Simulation summary

| formula | space group | case | method | remark | result |
|---|---|---|---|---|---|
| polar orthorhombic (Pca21) ZrO2 with Y on 6.25% of the cation sites and compensating vacancies on 1.56% of the O sites | - | (001) film at -1% biaxial strain, one quasi-random Zr30Y2O63 cell, uniform polarization reversal through the tetragonal structure | r²SCAN | not checked against measurements | ferroelectric switching barrier 31.7 meV per formula unit; energy of the polarization-reversed state with respect to the starting state, for a fixed dopant arrangement 15.2 meV per formula unit; spontaneous polarisation along c, taken as half the switched charge 49.3 μC cm⁻² |
| bare amorphous Al2O3 | - | surface Al atom (bonded to 4 O; 2.4 Å below the adsorbate-free surface's top heavy atom) beside reacted SiCl4 (split into Cl2Si (on O) and 2 × Cl (on Al)), coverage 0.90 per nm² | r²SCAN on r²SCAN+rVV10 geometries | one small patch, and a learned potential made the glass; other products may be lower | net Bader charge of the aluminum atom in the ground state 2.48 e; q_Bader(Al) with the core hole (hole charge included) 2.94 e |
| a free-standing (-111) film of 5 cation layers cut from monoclinic (P21/c) ZrO2 | - | with 3 H2O taken up on each face per 44 Å² cell | one-shot HSE06 on r²SCAN+rVV10 orbitals and geometries | the same calculation in r2SCAN+rVV10 missed its lab check | E_surf (mean of both faces, relative to the crystal and free H2O at 0 K) -0.06 J/m2; ΔE_ads per H2O vs. the bare slab (exothermic if negative) -1.022 eV |
| amorphous SiBCN (hydrogen content 8 at.%, cell composition Si28B24N54C8H10) | - | reaction B-C + H2O → B-OH + H-C of one molecule with one B-C bond, at one 1.6 Å bond picked as typical, with the attacked B bonded to 2 N and 1 C, and the leaving C to 4 B at angles of 108°, 118° and 119° to the bond | PBE0-D3(BJ) on r²SCAN+rVV10 geometries | barely checked against measurements; the glass is a bond-switching model; this glass's gap and easiest reactions may be those of defects; probably about 0.2 eV too low, to judge by coupled cluster on molecules | transition-state energy relative to the gas-phase molecule and pristine glass 1.11 eV; reaction barrier measured from the molecule's most stable state beside the bond 1.61 eV |
| Si2ON2 | Cmc21 | Sr on Si's site | r²SCAN with HSE06 band edges + a polaron self-interaction correction | the host's gap may be too narrow; the carriers probably lie mostly on the host's atoms | E(−1/−2) - E_VBM 3.52 eV; E_CBM - E(−1/−2) 3.09 eV |
| beta-Si3N4 | P63/m | interstitial Si, net spin 0 μB at charge 0 and 1 μB at charge -1 | HSE | the spin is unsure | total mass-weighted distortion ΔQ (0/-1) 3.98 amu^½ Å; largest atom displacement on changing charge state, 0/-1 0.65 angstrom |
| layered hexagonal GaN, held flat | - | clamped to the wurtzite phase's (0001) plane at +1% biaxial strain | GGA-PBEsol | not checked against measurements | energy above the wurtzite film 509.9 meV per formula unit |
| amorphous InGaZnO4 of low density (5.53 g/cm³) | - | Ga atom (neighbours O at 1.84, 1.86 and 1.89 Å; H at 1.65 Å; nearest metal Zn at 2.86 Å; 1.65 Å from the defect) at an O vacancy holding two H (charge 0; as two H on metals; the missing O was bonded to 1 In and 2 Ga; nearest metals Ga at 1.6 Å, In at 2.2 Å, Ga at 2.5 Å, Zn at 2.9 Å and Ga at 3.6 Å) | LAK ΔSCF on r²SCAN geometries | not checked against measurements; a learned potential made the glass | XPS chemical shift ΔEb of the Ga 2p level relative to its mean in the defect-free film -0.02 eV |
| reaction Rh(CH2CHCHCH2)Cp(g) + 47/2 H2O2(g) → Rh(s) + 9 CO2(g) + 29 H2O(g) | - | - | CCSD(T) with measured sublimation enthalpies | - | ΔH_rxn(298 K) -79.15 eV |
| wurtzite Al0.67Sc0.33N with 16.7% Ga on the cation sublattice | - | (0001) film at -3% biaxial strain, one quasi-random Al24Sc16Ga8N48 cell | GGA-PBEsol | not checked against measurements | stiffened longitudinal acoustic velocity along c 8.68 km/s |
| Al in place of one Ir atom 2.3 Å below the Al/Ir-terminated IrAl(110) surface | - | - | rev-vdW-DF2 | this method missed its lab check on pure metals | substitution energy of Al for Ir relative to bulk Al and bulk Ir 1.09 eV; segregation energy E_seg with respect to the same type of site at a depth of 4.4 Å (negative if this site is favoured) -0.76 eV |
| reaction Ru(CH2CHCH2)2(cod)* → Ru(CH2CHCH2)(CH2CCH2)(cod)* + H* on Ru(0001) | - | cod: 1,5-cyclooctadiene | harmonic transition-state theory on RPBE//rev-vdW-DF2 | a bond is so stretched that an adsorbate may be little more than its pieces; it probably has a faster way to split | log10(k_rev/s⁻¹) at 300 °C, per site at unit coverages -3.6 |
| amorphous In-Ga-O with In:Ga = 3:1 | - | In atom (bonded to 6 O at 2.08 to 2.27 Å), defect-free, quenched sample 3 | LAK on r²SCAN geometries | such values missed their lab check, which had only other elements; a learned potential made the glass | ¹¹⁵In nuclear quadrupole coupling constant (C_Q) 180 MHz |
| atomic S adsorbed on a free monolayer of MoS2 | - | coverage 0.72 per nm² | r²SCAN+rVV10 | - | surface deformation energy 0.03 eV; interaction energy of the strained adsorbate and surface in the distortion/interaction analysis -2.05 eV; nonlocal dispersion contribution to the adsorption energy -0.16 eV; ΔZPE_ads 0.04 eV; largest harmonic wavenumber of the adsorbed species 671 cm^-1 |
| amorphous SiO2 with 4.1 OH per nm² | - | reaction O-H* + InMe3 → O-InMe2* + CH4 (first ligand exchange), 1.45 nm² cell | HSE06-D3(BJ)//r²SCAN+rVV10 with a CCSD(T) cluster correction | not checked against measurements; one patch of a glass that a learned potential made | adsorption energy prior to reaction (negative values indicate binding) -0.84 eV; reaction energy with reactants and products at infinite separation -1.95 eV; E(adsorbed products before desorption) − E(separated reactants) -2.04 eV; volatile by-product desorption energy 0.10 eV |
| In-Ga-Zn oxide (amorphous, 2:1:2 metal atomic ratio) | - | O atom (neighbours Ga at 1.85 Å (which has 4 O), Zn at 1.91 Å (4 O), Zn at 2.05 Å (5 O), Zn at 2.08 Å (5 O)), defect-free, quenched sample 3 | HSE06 ΔSCF on r²SCAN geometries | not checked against measurements; a learned potential made the glass | XPS chemical shift ΔEb of the O 1s level relative to its mean in the defect-free film 0.25 eV |